Formula & Symmetry & Functional & Remark & Formation energy [eV atom⁻¹] & observed \\
\hline
rutile-type SiO₂ & - & PBEsol & - & -2.8 & formation enthalpy -874.4 kJ/mol (stishovite, 298 K) \\
tetragonal CuTl₂PS₂ & I4̄m2, tetragonal & PBEsol & - & -0.1 & - \\
monoclinic PbHg₄Te₃Se₂ & C2/m, monoclinic & PBEsol & - & -0.1 & - \\
rhombohedral TaV₂S₆ & R3̄, rhombohedral & r2SCAN+rVV10 & doubtful & -1.2 & - \\
cubic LaRh₃B & Pm3̄m, cubic & BLYP & - & -0.7 & - \\
orthorhombic InGa₃PAs₃ & Pmm2, orthorhombic & PBEsol & - & -0.3 & - \\
A15 Ta₃Si & Pm3̄n, cubic & r2SCAN+D3(BJ)-ATM+SOC & - & -0.3 & Ta3Si (P42/n): formation enthalpy -154 kJ/mol (298 K) \\
rhombohedral AlTe & R3̄m, rhombohedral & rMS-RPBEl & doubtful: it includes the strain energy of another functional's geometry & -0.4 & - \\